| Formula | Space group | Theory | Remark | Formation energy from the elements [eV/atom] |
|---|---|---|---|---|
| Mg$_2$ScPd | F$\bar{4}$3m | PET-OMat-S (machine-learned potential) | - | -0.39 |
| InGa$_4$As$_2$Sb$_3$ | I$\bar{4}$m2 | r2SCAN | - | -0.27 |
| TiV4Pt5 | P4/mmm | HSE06 | doubtful: it includes the strain energy of another functional's geometry | -0.72 |
| BaSrIrO4 | Cmcm | r2SCAN | - | -2.15 |
| In2Ga2Al2N3AsP2 | P1 | HSE06 | doubtful: it includes the strain energy of another functional's geometry | -0.30 |
| SrCaTe$_4$ | P4/nbm | WC | doubtful: it includes the strain energy of another functional's geometry | -1.09 |
| La$_3$Pt$_3$InGaSn | Pm | MACE-MPA-0 (machine-learned potential) | - | -1.05 |
| Ag$_3$Al$_2$GaS$_6$ | P31m | PET-OMAD-S (machine-learned potential) | - | -0.62 |
| TlNi$_3$O$_6$ | C2/m | PBEsol | - | -0.83 |
| Zr$_8$Si | I4/mmm | r2SCAN | - | -0.15 |
| In$_5$Sn$_2$Bi$_4$ | P2/m | PBEsol | - | 0.04 |
| Co$_4$NiAl$_5$ | P4/mmm | LDA | doubtful: it includes the strain energy of another functional's geometry | -0.63 |